First-principles data

Compound & Space group & Method & ΔEf [eV/atom] \\
\hline
Rb₃RuCl₇ & P4/mbm, No. 127 & r2SCAN+rVV10 & -1.66 \\